Calculated properties

[SevenNet-l3i5 (machine-learned potential)] Ta4TiN5 (P-6m2, hexagonal): ΔH_f = -1.27 eV per atom
[HSE06] TaRh5 (Cmmm, orthorhombic): elastic Debye temperature θ_D = 470.9 K
[PBEsol+D3(BJ)] rutile germanium(IV) oxide (P42/mnm, tetragonal), +0.8% uniaxial strain parallel to [001]: strain energy per atom = 0.814 meV per atom, uniaxial stress σ (positive in tension) = 3.437 GPa
[PBEsol] Sc3InGaN5 (R3m, rhombohedral): hole conductivity effective mass (directional harmonic mean) = 0.586 m_e, isotropic shear modulus μ (Hill approximation) = 111.0 GPa, Hill-averaged Young's modulus = 282.7 GPa, C11 = 398.4 GPa, C12 = 132.1 GPa
[r²SCAN] TaW2Nb (C2/m, monoclinic): ⟨d_NN⟩ (Nb site, 8-fold coordination) = 2.793 angstrom
[HSE06] Au7Ge (Fm-3m, cubic): electronic DOS in a window of about ±0.2 eV centered on the Fermi energy = 0.258 states/eV per atom
[r²SCAN] YZr2Al (P4/mmm, tetragonal): ΔH_f = -0.19 eV per atom
[rVV10] LiO2Cl (Cmcm, orthorhombic), pressure: 1 GPa (remark: without LO-TO splitting): highest Γ-point phonon frequency = 774 1/cm
[PET-OMAD-S (machine-learned potential)] AuBr3 (auric bromide) (R-3m, rhombohedral): lowest ω_opt(Γ) (< 0 if imaginary) = -44.52 1/cm
[PET-OMat-S (machine-learned potential)] MgNi3Ag2 (P-3m1, trigonal), cell parameters taken from MgPd3Ag2: lowest ω_opt(Γ) (< 0 if imaginary) = 57.15 1/cm
[r2SCAN+D3(BJ)] WTiSe3Te (P3m1, trigonal), biaxially strained by -1.5% in the (0001) plane: electronic DOS in a window of about ±0.4 eV centered on the Fermi energy = 0.380 states/eV per atom, strain energy per atom = 5.605 meV per atom, half-trace of the in-plane stress tensor (compression negative) = -2.700 GPa
[PET-OMAD-S (machine-learned potential)] CdZn3SeTe3 (R3m), at 4 GPa: cell volume per atom = 26.2 Å3/atom
[r²SCAN] Zn3SeTe2 (Cc, monoclinic): CBM effective mass = 0.11 m_e
[PET-MAD-S 1.6 (machine-learned potential)] Fr2BaSrF6 (Fm-3m) (remark: without LO-TO splitting): highest Γ-point phonon frequency = 417 1/cm
[PBEsol] In2Al4N5As (Cm, monoclinic): bulk elastic modulus = 143 GPa
[PBEsol] Ta2Tl (I4/mmm): theoretical band gap = 0.00 eV
[rVV10] ZnAsS3 (C2/m), +0.5% biaxial strain in the (001) plane: cell volume per atom = 21.7 Å3/atom
[r²SCAN] Cd4MgS5 (I-4m2, tetragonal): lowest ω_opt(Γ) (< 0 if imaginary) = 43.16 1/cm, orientationally averaged electronic relative permittivity ε_r,∞ = 5.073, isotropically averaged refractive index n(λ → ∞) = 2.252
[DD-PBE0] ScInAl2N4 (C2/m, monoclinic), biaxially strained by +1.6% in the (100) plane: theoretical band gap = 2.87 eV
[HISS+SOC] CsSiS3 (P-1), on the lattice of CsSiSe3: theoretical minimum direct band gap = 4.186 eV
[BEEF-vdW] Ba2NF (R-3m, rhombohedral), pressure: 2 GPa: theoretical minimum direct band gap = 1.132 eV
[rev-vdW-DF2] RbCd5 (P6/mmm, hexagonal): electronic DOS in a window of about ±0.2 eV centered on the Fermi energy = 0.436 states/eV per atom
[PBEsol] HgGa4P4Se (R3m): cell volume per atom = 21.5 Å3/atom
[PET-OMAD-S (machine-learned potential)] Li3NbSe3Te (R3m, rhombohedral) (remark: without LO-TO splitting): highest Γ-point phonon frequency = 402 1/cm